HSE06-D3(BJ)//r2SCAN+rVV10 with a ωB97M-V cluster correction predicts that the reaction SnH4(g) → SnH3* + H* (dissociative adsorption) at the two atoms of one dimer (bare Si and bare Si) on (2×1)-reconstructed Si(001) slab with the remaining surface sites capped by Cl atoms (2.36 nm² surface cell) (remark: not checked against measurements) has a pre-reaction adsorption energy (negative = energetically favorable) of -0.96 eV and an energy of reaction from isolated reactants to product of -2.82 eV.